{"compound": "intermetallic Zr₄RuPd", "space_group": "P4/mmm, #123", "method": "r2SCAN+SOC", "density of states within about 0.4 eV of the Fermi energy [states/eV per atom]": 0.761}
{"compound": "intermetallic Ti₃Sn", "space_group": "Pm3̄m, #221", "system": "Zn_Sn, x_Zn = 12.5%", "method": "GGA-PBEsol", "density of states within about 0.4 eV of the Fermi energy [states/eV per atom]": 1.419}
{"compound": "TaSe₃ (tantalum triselenide)", "space_group": "P2₁/m, #11", "method": "HSE06 hybrid DFT", "density of states within about 0.4 eV of the Fermi energy [states/eV per atom]": 0.120}
{"compound": "intermetallic Zr₄IrGa", "space_group": "P4/mcc, #124", "system": "Zr_Ga×, 24 atoms/cell", "method": "r2SCAN+SOC", "density of states within about 0.4 eV of the Fermi energy [states/eV per atom]": 1.061}
{"compound": "Mg8Ag2In", "space_group": "Imm2", "system": "Cd substituting for In, 1 in 4", "method": "HSE12s", "density of states within about 0.4 eV of the Fermi energy [states/eV per atom]": 0.280}
{"compound": "intermetallic Fe₂Co", "space_group": "P3̄m1, #164", "method": "MS0", "density of states within about 0.4 eV of the Fermi energy [states/eV per atom]": 0.514, "degree of spin polarisation around E_F [%]": -21.23, "max. atomic spin moment m_s [μB]": 2.571}
{"compound": "intermetallic Ca₃MgPd₈", "space_group": "R3m, #160", "system": "Ti_Ca (next to 3 Ca, 1 Mg and 12 Pd), 1 in every 12 substituted", "method": "HSE06 hybrid DFT", "density of states within about 0.4 eV of the Fermi energy [states/eV per atom]": 0.402, "degree of spin polarisation around E_F [%]": 1.64, "M_tot per cell [μB]": 1.675, "max. atomic spin moment m_s [μB]": 1.205}
{"compound": "Nb4AlGeC2", "space_group": "P-6m2", "method": "HISS", "density of states within about 0.4 eV of the Fermi energy [states/eV per atom]": 0.291, "Voigt–Reuss–Hill shear modulus [GPa]": 123.5, "polycrystalline Young's modulus (Hill) [GPa]": 310.2, "C11 [GPa]": 341.6, "C12 [GPa]": 123.8, "C13 [GPa]": 164.3}